DFT results

HfNF$_3$ adsorbate on the Hf/N-terminated HfN(100) facet
functional: optB88-vdW//rev-vdW-DF2
remark: the same calculation in rev-vdW-DF2 missed its lab check
E$_f$ (vs. Hf(s), HF(g), NH$_3$(g), H$_2$(g)): -8.89 eV